Compound; System; Method; Remark; Leading-edge position of the O K-edge XAS at σ_abs = 0.25 Mb [eV]; Center of gravity of the O K-edge absorption from 528 to 548 eV [eV]; Oxygen K-edge absorption peak energy (1st of 4 peaks) [eV]; O K-edge XAS peak position (peak 2 of 4) [eV]; O K-edge photoabsorption peak location (no. 3 of 4) [eV]; Position of the 4th of 4 absorption peaks at the O K edge [eV]
amorphous InGaZnO4; O atom (neighbours Ga at 1.86 Å (which has 5 O), In at 2.02 Å (6 O), In at 2.11 Å (6 O)), defect-free, quenched sample 6, 1 eV broadening, energy scale calibrated to ZnO's measured peak; r²SCAN with a full core hole; "such values missed their lab check; a learned potential made the glass"; 531.69; 538.65; 532.9; 537.1; 538.7; 545.9